Computed values

A substitutional zinc impurity at the silver site in Ag2 Al2 La1 (I4/mmm, no. 139) (1 in 10) was studied in HSE06, where its density of states within about 0.4 eV of the Fermi level equals 0.460 states/eV per atom.
Within r2SCAN+rVV10, Sr3Zn2Al7 (C2/m) is found to have a density of states within about 0.4 eV of the Fermi level of 0.339 states/eV per atom.
A neutral tantalum antisite on the hafnium site in C2 Hf1 Ta1 V1 (R3m, no. 160) (35-atom cell) was studied in r2SCAN+D3(BJ)-ATM, where its density of states within about 0.4 eV of the Fermi level equals 0.346 states/eV per atom.
A substitutional chlorine impurity at the sulfur site in Bi2 Cu2 La1 O4 S2 (C2/m, no. 12) (1 in 8) was studied in LDA, where its density of states within about 0.4 eV of the Fermi level equals 0.283 states/eV per atom.
The neutral zirconium self-interstitial in As3 Zr4 (I$\bar{4}$3d, no. 220) (28-atom cell) was studied in HLE17, where its density of states within about 0.4 eV of the Fermi level equals 0.637 states/eV per atom.
A neutral Hf vacancy in HfCo2Ga (Fm-3m) (32-atom cell) was studied in r²SCAN (remark: doubtful), where its density of states within about 0.4 eV of the Fermi level equals 0.691 states/eV per atom, its spin polarisation near the Fermi level equals -3.86 %, its net spin moment of the cell equals 10.04 μB and its largest spin moment on one atom equals 0.932 μB.
Within HSE06+D3(BJ), a neutral Se-on-Sn antisite (site 2 of 2) in TaSn3Se8 (P-3m1) (36-atom cell) is found to have a density of states within about 0.4 eV of the Fermi level of 0.165 states/eV per atom.
Within HSEsol, the neutral germanium vacancy in Ge2 Ir1 Ti6 (P$\bar{6}$2m, no. 189) (27-atom cell) is found to have a density of states within about 0.4 eV of the Fermi level of 0.794 states/eV per atom.
Within HSEsol, the neutral magnesium vacancy in Al2 Au4 Cu1 Mg1 (R$\bar{3}$m, no. 166) (32-atom cell) is found to have a density of states within about 0.4 eV of the Fermi level of 0.242 states/eV per atom.
A substitutional gold impurity at the silicon site in dihafnium silicide (I4/mcm, no. 140) (1 in 8) was studied in r2SCAN+D3(BJ)-ATM, where its density of states within about 0.4 eV of the Fermi level equals 0.564 states/eV per atom.
A substitutional bismuth impurity at the technetium site in Ag2 I6 Tc1 (R$\bar{3}$, no. 148) (1 in 4) was studied in r²SCAN, where its density of states within about 0.4 eV of the Fermi level equals 0.791 states/eV per atom.
A substitutional ruthenium impurity at the rhodium site in Rh1 V7 (Im$\bar{3}$m, no. 229) (1 in 4) was studied in TM, where its density of states within about 0.4 eV of the Fermi level equals 1.266 states/eV per atom.
A neutral N vacancy in Ta2NbV3N6 (P-6) (36-atom cell) was studied in GGA-PBEsol, where its density of states within about 0.4 eV of the Fermi level equals 0.352 states/eV per atom.
A substitutional strontium impurity at the lanthanum site in La1 Pd1 Si1 (P2$_1$3, no. 198) (1 in 8) was studied in HSE06, where its density of states within about 0.4 eV of the Fermi level equals 0.415 states/eV per atom.
Within vdW-DF3-opt2, a neutral Ag vacancy in Sc3Rh2Ag (P4/mmm) (24-atom cell) is found to have a density of states within about 0.4 eV of the Fermi level of 0.709 states/eV per atom.
Within AM05, C2 N2 Ti3 V1 (Cm, no. 8) is found to have a density of states within about 0.4 eV of the Fermi level of 0.416 states/eV per atom.
The neutral yttrium vacancy (14-fold site) in Fe1 In2 Y6 (P$\bar{6}$2m, no. 189) (27-atom cell) was studied in GGA-PBEsol, where its density of states within about 0.4 eV of the Fermi level equals 1.206 states/eV per atom, its spin polarisation near the Fermi level equals -4.34 %, its net spin moment of the cell equals 0.721 μB and its largest spin moment on one atom equals 1.754 μB.
The neutral hafnium vacancy in Hf1 N4 Ti1 Zr2 (C2/m, no. 12) (32-atom cell) was studied in optPBE-vdW, where its density of states within about 0.4 eV of the Fermi level equals 0.297 states/eV per atom.
Within LDA, Hf3 Se4 Te4 Ti1 (P3m1, no. 156) is found to have a density of states within about 0.4 eV of the Fermi level of 0.374 states/eV per atom.
Within r2SCAN-L, a neutral Ti-on-Si antisite (7-fold site) in TiCoNi2Si2 (P21/m) (24-atom cell) is found to have a density of states within about 0.4 eV of the Fermi level of 0.649 states/eV per atom.
Ag1 Au3 Ti2 (Imma, no. 74) was studied in GGA-PBEsol, where its density of states within about 0.4 eV of the Fermi level equals 0.494 states/eV per atom.
Within GGA-PBEsol, a neutral Ta vacancy in Sr3Ta2TiO9 (P-3m1) (30-atom cell) is found to have a density of states within about 0.4 eV of the Fermi level of 0.436 states/eV per atom.
Within SG4, the neutral titanium vacancy (site 4 of 5) in In3 Pt1 Ti12 (P4/mmm, no. 123) (32-atom cell) is found to have a density of states within about 0.4 eV of the Fermi level of 1.432 states/eV per atom.
A neutral Al vacancy (site 4 of 6) in Ta2NbNi3Al6 (Cm) (36-atom cell) was studied in LDA, where its density of states within about 0.4 eV of the Fermi level equals 0.689 states/eV per atom.
Within r²SCAN, a substitutional sodium impurity at the strontium site in cubic perovskite strontium ferrate(IV) (Pm$\bar{3}$m, no. 221) (1 in 7) is found to have a density of states within about 0.4 eV of the Fermi level of 0.163 states/eV per atom, a spin polarisation near the Fermi level of 7.08 %, a net spin moment of the cell of 26.7 μB and a largest spin moment on one atom of 3.238 μB.
The neutral cobalt vacancy (site 3 of 3) in Co3 Ni1 Si6 V2 (R3m, no. 160) (36-atom cell) was studied in GGA-PBEsol, where its density of states within about 0.4 eV of the Fermi level equals 0.486 states/eV per atom.
Ir1 Mn1 Pt2 (P4/mmm, no. 123) was studied in HSE06, where its density of states within about 0.4 eV of the Fermi level equals 0.555 states/eV per atom and its largest spin moment on one atom equals 4.304 μB.
A substitutional platinum impurity at the silver site in Ag1 C1 Ru1 Y2 (P4/mmm, no. 123) (1 in 6) was studied in HISS, where its density of states within about 0.4 eV of the Fermi level equals 0.380 states/eV per atom.
A substitutional silicon impurity at the germanium site (9-fold site) in Ge4 La1 Rh6 (P$\bar{6}$m2, no. 187) (12.5% Si) was studied in GAM, where its density of states within about 0.4 eV of the Fermi level equals 0.422 states/eV per atom.
Ba1 P2 Pd8 (C2/m, no. 12) was studied in rev-vdW-DF2, where its density of states within about 0.4 eV of the Fermi level equals 0.446 states/eV per atom.
Within rMS-RPBEl, a substitutional platinum impurity at the copper site (site 3 of 3) in Cu6 Pd1 (R$\bar{3}$m, no. 166) (1 in 24) is found to have a density of states within about 0.4 eV of the Fermi level of 0.325 states/eV per atom.
Ba3 Ca1 Ga3 (P6$_3$/mmc, no. 194) was studied in GGA-PBEsol, where its density of states within about 0.4 eV of the Fermi level equals 0.606 states/eV per atom.